{"compound": "orthorhombic Hf-Co-Zn compound HfCoZn", "space_group": "Cmcm, orthorhombic", "method": "r²SCAN+rVV10", "formation energy [eV per atom]": -0.32}
{"compound": "rhombohedral CdHg3ZnSe5 (cadmium mercury zinc selenide)", "space_group": "R3m, rhombohedral", "method": "SCAN+rVV10", "formation energy [eV per atom]": -0.37}
{"compound": "cubic lithium potassium sulfate (KLiSO4)", "space_group": "F-43m, cubic", "method": "WC", "remark": "doubtful: it includes the strain energy of another functional's geometry", "formation energy [eV per atom]": -1.89}
{"compound": "tetragonal Sr-Ca-La-Ir compound Sr2CaLaIr", "space_group": "P4/mmm, tetragonal", "method": "PET-MAD-S 1.6 (machine-learned potential)", "formation energy [eV per atom]": -0.26}
{"compound": "Nb2ZrTiN4", "space_group": "P3m1", "method": "PET-OMAD-S (machine-learned potential)", "formation energy [eV per atom]": -1.62}
{"compound": "CaPbC4N4S4", "space_group": "C2", "method": "rev-vdW-DF2", "remark": "doubtful: it includes the strain energy of another functional's geometry", "formation energy [eV per atom]": -0.25}
{"compound": "tetragonal CsRbNa2Se2 (cesium rubidium sodium selenide)", "space_group": "P4mm, tetragonal", "method": "r²SCAN+D3(BJ)", "formation energy [eV per atom]": -1.34}
{"compound": "tetragonal CsNa2SbSe4", "space_group": "I-42m, tetragonal", "method": "SOGGA11", "remark": "doubtful: it includes the strain energy of another functional's geometry", "formation energy [eV per atom]": -0.59}
{"compound": "monoclinic Li2Lu2STe3", "space_group": "C2, monoclinic", "method": "PBEsol", "formation energy [eV per atom]": -1.14}
{"compound": "Tl2PdHgCl6", "space_group": "C2/m", "method": "SevenNet-l3i5 (machine-learned potential)", "formation energy [eV per atom]": -0.79}
{"compound": "monoclinic AgTe2 (silver telluride)", "space_group": "C2/c, monoclinic", "method": "PET-OMat-S (machine-learned potential)", "formation energy [eV per atom]": -0.02}
{"compound": "cubic Au-Zn compound AuZn3", "space_group": "Pm-3m, cubic", "lab value": "AuZn3 (Pm-3n): formation enthalpy -93.8 kJ/mol (298 K)", "method": "PET-OMat-S (machine-learned potential)", "formation energy [eV per atom]": -0.13}
{"compound": "orthorhombic Hg3S2Se", "space_group": "Imm2, orthorhombic", "method": "r2SCAN", "formation energy [eV per atom]": -0.23}
{"compound": "Cu2HgCl2Br2", "space_group": "C2", "method": "LDA", "remark": "doubtful: it includes the strain energy of another functional's geometry", "formation energy [eV per atom]": -0.60}
{"compound": "TiZn2Si", "space_group": "P4/mmm", "method": "SOGGA", "formation energy [eV per atom]": -0.41}
{"compound": "cubic Sc-Rh-Zn compound Sc2RhZn", "space_group": "Fm-3m, cubic", "method": "BLYP", "remark": "doubtful: it includes the strain energy of another functional's geometry", "formation energy [eV per atom]": -0.72}
{"compound": "tetragonal W3As4 (tungsten arsenide)", "space_group": "I4/mmm, tetragonal", "method": "LDA", "formation energy [eV per atom]": 0.10}
{"compound": "Rb4STe", "space_group": "R-3m", "method": "PET-OMat-S (machine-learned potential)", "formation energy [eV per atom]": -1.00}
{"compound": "rhombohedral Sc-Cu-Al compound Sc2CuAl3", "space_group": "R-3m, rhombohedral", "method": "PBEsol", "formation energy [eV per atom]": -0.49}
{"compound": "triclinic Cs2Hg3Sn2S8 (cesium mercury tin sulfide)", "space_group": "P-1, triclinic", "method": "HSE06", "formation energy [eV per atom]": -0.63}
{"compound": "orthorhombic KLiI2 (potassium lithium iodide)", "space_group": "Cmcm, orthorhombic", "method": "LDA", "formation energy [eV per atom]": -1.69}
{"compound": "rhombohedral Y-Ni-Cu-Zn compound YNiCuZn", "space_group": "R3m, rhombohedral", "method": "RPA@r²SCAN", "formation energy [eV per atom]": -0.31}
{"compound": "trigonal Sc-Mn-Co-Sn compound Sc2MnCo2Sn", "space_group": "P-3m1, trigonal", "method": "r²SCAN+rVV10", "formation energy [eV per atom]": -0.31}
{"compound": "cubic Cr-Pt compound Cr2Pt", "space_group": "Fd-3m, cubic", "method": "r2SCAN", "formation energy [eV per atom]": 0.11}
{"compound": "tetragonal Hf-V-Zn compound HfVZn", "space_group": "P4/nmm, tetragonal", "method": "PBEsol", "formation energy [eV per atom]": -0.01}
{"compound": "monoclinic Mg2AsP3", "space_group": "C2, monoclinic", "method": "OFR2", "formation energy [eV per atom]": -0.39}
{"compound": "rhombohedral HgTlAs3O6", "space_group": "R3, rhombohedral", "method": "PBEsol", "formation energy [eV per atom]": -0.97}
{"compound": "tetragonal Ru-Co-Al compound Ru4CoAl5", "space_group": "P4/mmm, tetragonal", "method": "optB88-vdW", "formation energy [eV per atom]": -0.64}
{"compound": "orthorhombic Na4Ag2Br5Cl", "space_group": "Cmmm, orthorhombic", "method": "r²SCAN+D3(BJ)-ATM", "remark": "doubtful: it includes the strain energy of another functional's geometry", "formation energy [eV per atom]": -1.51}
{"compound": "tetragonal Ti-Ru-Pt-Al compound Ti2Ru3PtAl2", "space_group": "I-4m2, tetragonal", "method": "PET-MAD-S 1.6 (machine-learned potential)", "formation energy [eV per atom]": -0.97}
{"compound": "monoclinic Rb2CdZn2O4 (rubidium cadmium zinc oxide)", "space_group": "C2/m, monoclinic", "method": "PBEsol", "formation energy [eV per atom]": -1.30}
{"compound": "tetragonal Al-Sc-Pd compound Al2ScPd3", "space_group": "P4/mmm, tetragonal", "method": "BEEF-vdW", "formation energy [eV per atom]": -0.84}